formula & symmetry & theory & computed energy band gap [eV] \\
\hline
orthorhombic Pb8Sn2Se3S3Te4 & Amm2 & r²SCANh & 0.92 \\